Calculations on HgTe (P3₂21, #154) (-1% biaxial strain in the (11-20) plane) with GGA-PBEsol yield a lowest optical phonon at the zone centre (negative if imaginary) of 23.16 cm⁻¹.

With rVV10, we obtain for InGaS₃ (Cmc2₁, #36) (-0.75% biaxial strain in the (010) plane) a lowest optical phonon at the zone centre (negative if imaginary) of 39.20 cm⁻¹.

With GGA-PBEsol, we obtain for Li4OBr2 (I4/mmm) (+2.25% uniaxial strain along [110]) a lowest optical phonon at the zone centre (negative if imaginary) of 82.21 cm⁻¹.

With HSE06+D3(BJ), we obtain for C₂Br₄S₂ (P2₁/c, #14) a lowest optical phonon at the zone centre (negative if imaginary) of 14.52 cm⁻¹.

With r2SCAN meta-GGA, we obtain for MgCd2HgS4 (I-42m) (-0.5% biaxial strain in the (001) plane) a lowest optical phonon at the zone centre (negative if imaginary) of 41.28 cm⁻¹, a mean electronic relative permittivity of 5.498 and a long-wavelength refractive index (mean over directions) of 2.345.

Calculations on La₂Sn₂Te (R-3m, #166) with GGA-PBEsol yield a lowest optical phonon at the zone centre (negative if imaginary) of 80.95 cm⁻¹.

Calculations on CaSn₂Sb (P4/mmm, #123) (-4.5% biaxial strain in the (001) plane) with DFT-LDA yield a lowest optical phonon at the zone centre (negative if imaginary) of 58.69 cm⁻¹.

With HSE06+D3, we obtain for 3R-MoS₂ (+2% uniaxial strain along [1-100], other dimensions held) a lowest optical phonon at the zone centre (negative if imaginary) of 296.3 cm⁻¹.

With MACE-MPA-0 (machine-learned potential), we obtain for NaHTe (P2₁/m, #11) (remark: doubtful: it relaxed to a cell whose proportions differ from the given one's by over 8%) a lowest optical phonon at the zone centre (negative if imaginary) of -167.7 cm⁻¹.

With HSE06+D3, we obtain for BClBrI (P2₁/m, #11) a lowest optical phonon at the zone centre (negative if imaginary) of 13.65 cm⁻¹.

Calculations on PbTe (P6₃/mmc, #194) with DFT-LDA yield a lowest optical phonon at the zone centre (negative if imaginary) of 37.45 cm⁻¹.

Calculations on Tl₂CdZnF₆ (P4/mmm, #123) (at 4 GPa) with r2SCAN meta-GGA yield a lowest optical phonon at the zone centre (negative if imaginary) of 11.31 cm⁻¹, a mean electronic relative permittivity of 3.219, a long-wavelength refractive index (mean over directions) of 1.794 and a birefringence (extraordinary less ordinary index) of 0.004.